DFT results

With r²SCAN, we obtain for a (010)-oriented ZnAg₂GeTeS₃ surface (Cm) an E_surf of 0.38 J m-2.